amorphous InGaZnO₄ with a low mass density of 4.75 g cm⁻³, O atom (of a hydroxyl; neighbours In at 2.23 Å (which has 5 O), In at 2.26 Å (5 O), Zn at 2.37 Å (4 O); H at 0.966 Å; 0.97 Å from the defect) at interstitial H (charge +1; as a hydroxyl; nearest metals In at 2.7 Å, In at 2.8 Å, Zn at 2.9 Å, In at 3.2 Å and In at 3.6 Å), 1 eV broadening, energy scale calibrated to ZnO's measured peak / r2SCAN with half a core hole (remark: such values missed their lab check; a learned potential made the glass; includes a lasting rearrangement of the glass) / onset of the O K-edge absorption (where the cross-section reaches 0.25 Mb): 533.22 eV / centroid of the O K-edge absorption (over 528 to 548 eV): 539.51 eV / peak energy of the O K-edge absorption (1st of 2 peaks): 535.5 eV / peak energy of the O K-edge absorption (2nd of 2 peaks): 539.2 eV